Calculated properties

RPA+ on r2SCAN's orbitals gives interstitial Mo (Mo_i) diffusion in zincblende boron nitride (q = +2) (remark: this method missed its lab check) a 3D migration barrier of 1.72 eV.